Calculated properties

Q: What does r²SCAN give for MgTa2O6 in C2/m?
A: The ρ_calc is 7.202 g/cm³, the mean nearest-neighbor separation is 1.880 Å, the cell parameter a is 9.832 Å, the b lattice parameter is 3.754 Å, the lattice parameter c is 6.672 Å and the interaxial angle β in the conventional cell is 115.4 deg.

Task: estimate the r²SCAN result for SrRhO6I in P312.
Answer: ρ_calc 5.429 g/cm³, mean nearest-neighbor separation 1.991 Å, cell parameter a 5.209 Å, lattice parameter c 5.382 Å and Sr-site bond length averaged over the 6 nearest neighbours 2.514 Å

Q: What does r²SCAN give for InGa₆N₄Sb₃ in Cm?
A: The ρ_calc is 6.205 g/cm³, the mean nearest-neighbor separation is 2.128 Å, the cell parameter a is 13.97 Å, the b lattice parameter is 3.257 Å, the lattice parameter c is 11.23 Å and the interaxial angle β in the conventional cell is 92.16 deg.

Task: estimate the r²SCAN result for Ba₂GaBiO₆ in Fm3̄m.
Answer: ρ_calc 7.716 g/cm³, mean nearest-neighbor separation 2.199 Å, cell parameter a 8.238 Å and Ga-site bond length averaged over the 6 nearest neighbours 2.007 Å

Q: What does r²SCAN give for NaAlPoTe in Ima2?
A: The ρ_calc is 5.233 g/cm³, the mean nearest-neighbor separation is 2.880 Å, the cell parameter a is 6.950 Å, the b lattice parameter is 8.360 Å, the lattice parameter c is 8.445 Å and the average distance from Po to its 2 nearest neighbors is 2.737 Å.

Task: estimate the PBEsol result for Sr₂Sc in I4/mmm.
Answer: ρ_calc 3.099 g/cm³, mean nearest-neighbor separation 3.570 Å, cell parameter a 4.069 Å, lattice parameter c 14.26 Å and Sc-site bond length averaged over the 12 nearest neighbours 3.737 Å

Task: estimate the r²SCAN result for NaLaLiInCl₆ in R3.
Answer: ρ_calc 2.920 g/cm³, mean nearest-neighbor separation 2.735 Å, cell parameter a 7.227 Å, lattice parameter c 18.72 Å, average distance from In to its 6 nearest neighbors 3.201 Å and average distance from Li to its 6 nearest neighbors 2.683 Å

Q: What does r2SCAN+rVV10 give for GeAs₂STe₃ in R3m?
A: The ρ_calc is 5.783 g/cm³, the mean nearest-neighbor separation is 2.761 Å, the cell parameter a is 3.968 Å, the lattice parameter c is 40.26 Å and the As-site bond length averaged over the 6 nearest neighbours is 2.775 Å.

Task: estimate the r²SCAN result for Mg₂HgBN₃ in P6₃/mmc.
Answer: ρ_calc 5.057 g/cm³, mean nearest-neighbor separation 1.805 Å, cell parameter a 3.704 Å, lattice parameter c 16.70 Å and Hg-site bond length averaged over the 3 nearest neighbours 2.139 Å

Q: What does HSE06 give for Cd2ScBiO6 in R3?
A: The ρ_calc is 7.421 g/cm³, the mean nearest-neighbor separation is 2.102 Å, the cell parameter a is 5.564 Å, the lattice parameter c is 14.39 Å and the Sc-site bond length averaged over the 6 nearest neighbours is 2.123 Å.

Task: estimate the HSE06 result for NaAg₃Br₃I in P4/mmm.
Answer: ρ_calc 5.575 g/cm³, mean nearest-neighbor separation 2.943 Å, cell parameter a 5.887 Å, lattice parameter c 6.130 Å, average distance from Na to its 6 nearest neighbors 2.984 Å and average distance from Ag to its 6 nearest neighbors 2.984 Å

Task: estimate the r²SCAN result for Hf2V3NbN6 in P-6m2.
Answer: ρ_calc 9.579 g/cm³, mean nearest-neighbor separation 2.137 Å, cell parameter a 2.929 Å, lattice parameter c 16.02 Å and V-site bond length averaged over the 6 nearest neighbours 2.103 Å